Simulation summary

crystal	space group	case	method	remark	result
Be₈Hg₃₀MgSe₄₀Tc	P1	-	r²SCAN+rVV10	the magnetic order is undecided	maximum on-site magnetic moment 3.23 μB; magnetic polarization J 0.00 T; abs((N_↑ − N_↓)/(N_↑ + N_↓)) at E_F 0.00 %; energy of the lowest non-ferromagnetic order relative to the ferromagnetic state -1 meV per magnetic atom
InP2O2N3	Cm	(111) surface	r2SCAN meta-GGA	may be polar	surface energy σ 1.65 J m⁻²